Calculated properties

## CdS (space group P63mc), As on S's site at the I2 stacking fault on (0001), charge -1
PBEsol on r²SCAN geometries results
remark: not checked against measurements
dopant segregation energy at the site closest to the fault plane, taken from the side of the polar fault with the lower dopant energy, negative values meaning segregation is favored: 0.018 eV
dopant segregation energy at the most favorable site near the fault, taken from the side of the polar fault with the lower dopant energy, negative values meaning segregation is favored: -0.005 eV

## the gas-phase reaction MoCp(allyl)(CO)2 + H2 → MoCpH(CO)2 + propene
ωB97M(2)//PBE0-D3(BJ) results
remark: not checked against measurements; a ground state's spin is unsure
ΔH_298K for the reaction: 151.8 kJ mol⁻¹

## elemental tantalum (space group #229), exchange of a solute W atom with a neighboring Ta vacancy, hop length 2.86 Å, hop vector (0.5, 0.5, 0.5) in units of the lattice vectors a, b, c
LAK + a wind-force scattering model results
remark: the same calculation in r2SCAN missed its lab check; its sign is often wrong in transition metals
K (= Z*w·ρ, j ∥ jump direction, negative along the electron flow): 78 μΩ cm

## amorphous InGaZnO4 of low density (4.75 g/cm³), Zn atom (bonded to 3 O at 1.82 to 2.02 Å), defect-free, quenched sample 8
r²SCAN with semicore states results
remark: such values missed their lab check; a learned potential made the glass
C_Q (e²qQ/h) of ⁶⁷Zn: 55.3 MHz

## bare (110) face of GaP, reaction GaCH3(g) → GaCH3* (adsorption of a growth species), simulation cell of area 1.25 nm²
HSE06-D3(BJ)//r²SCAN+rVV10 results
remark: its k-points omit Γ, so the gap may be too wide
theoretical gap of the thin slab with its surface states (before adsorption): 2.34 eV
highest occupied level of the slab (before adsorption, relative to vacuum): -6.03 eV
lowest unoccupied level of the slab (before adsorption, relative to vacuum): -3.69 eV
theoretical gap of the thin slab with its surface states (with the molecule adsorbed): 2.28 eV
highest occupied level of the slab (with the molecule adsorbed, relative to vacuum): -5.67 eV
lowest unoccupied level of the slab (with the molecule adsorbed, relative to vacuum): -3.38 eV

## N occupying the oxygen site in amorphous 1:4:1 In-Ga-Zn oxide, O site, first coordination shell in the undefected structure: 2 Ga (1.82, 1.83 Å) + 1 Zn (2.02 Å)
HISS results
remark: a learned potential made the glass; not checked against measurements, and a related check on crystals missed; a single hole may be bound too weakly; one site in one model; includes a lasting rearrangement of the glass
transition level ε(+1/0) measured down from the CBM: 1.82 eV
transition level ε(+1/0) measured from the VBM: 2.11 eV

## Al(CH₂CHCH₂)Cl₂* on Al/Rh-terminated RhAl(110)
rev-vdW-DF2 results
max. Al-Cl bond length (adsorbate): 2.29 Å

## a-InGaO (In:Ga = 1:5), Ga atom (bonded to 4 O at 1.81 to 1.89 Å), defect-free quenched configuration #1
HSE06 on r²SCAN geometries results
remark: such values missed their lab check; a learned potential made the glass
⁷¹Ga quadrupole coupling C_Q (eQV_zz/h): 24.4 MHz

## gas-phase conversion of Co(CH₂CHCH₂)(CO)₃ to Co(HCOO)(CO)₃ via protonolysis by HCOOH with release of CH₃CHCH₂
ωB97M-V//ωB97X-D3(BJ) results
remark: this method missed its lab check on transition metals' reaction enthalpies
298 K reaction enthalpy: -46.4 kJ mol⁻¹
Gibbs free energy of reaction at 100 °C and 1 bar: -70.0 kJ mol⁻¹
Gibbs free energy of reaction at 200 °C and 1 bar: -75.8 kJ mol⁻¹
Gibbs free energy of reaction at 300 °C and 1 bar: -81.6 kJ mol⁻¹
Gibbs free energy of reaction at 400 °C and 1 bar: -87.3 kJ mol⁻¹

## imidazole adsorbed on bare TiN(100), molecular adsorbate, areal density 0.86 nm⁻²
rev-vdW-DF2 results
remark: the same calculation in r2SCAN+rVV10 missed its lab check
adsorption energy (negative if bound): -1.03 eV

## amorphous 10:1:1 indium-gallium-zinc oxide, In atom (bonded to 6 O; 3.64 Å from the defect) at interstitial H (charge -1; as H on metal; nearest metals In at 1.9 Å, In at 2.2 Å, In at 2.6 Å, In at 3.2 Å and In at 3.3 Å)
LAK on r²SCAN geometries results
remark: such values missed their lab check, which had only other elements; a learned potential made the glass; usually not the lowest form at this charge
¹¹⁵In C_Q: 276 MHz

## the aqueous oxidation of the Si-Si bond of Si(OH)-Si across the dimer of a nine-atom cage cut from Si(100) and capped with H (a cluster model of silicon) by H2O2, 3 further explicit waters, etchant at 1 mol/L, multistep oxidation
ωB97M-V/SMD//B3LYP-D4 results
remark: this method missed its lab check
G(reactant complex) − G(separated reactants) at 25 °C: 22.7 kJ mol⁻¹
ΔG of the adduct intermediate with respect to the separate reactants at 25 °C: 75.6 kJ mol⁻¹
relative free energy ΔG of transition state 2 (2 H transfers accompanying Si–O formation and rupture of Si–Si and O–O) at 25 °C with the separated reactants taken as zero: 92.3 kJ mol⁻¹
Gibbs free energy of the product complex relative to the separated reactants at 25 °C: -487.7 kJ mol⁻¹